We ran r2SCAN+rVV10 on a Pca2_1 HfO₂ (101) slab in vacuum (8 cation layers) (polar c axis, 1 O replaced by N on the positive surface and as many H⁺ adsorbed on the negative surface per 36 Å² cell) (remark: not checked against measurements) and found that its effective CN in cation plane 1, counted from the surface toward which the polarization points is 4.7, its effective CN in cation plane 2, counted from the surface toward which the polarization points is 6.2, its effective CN in cation plane 3, counted from the surface toward which the polarization points is 6.8, its effective CN in cation plane 4, counted from the surface toward which the polarization points is 6.7, its effective CN in cation plane 5, counted from the surface toward which the polarization points is 6.8 and its effective CN in cation plane 6, counted from the surface toward which the polarization points is 6.8.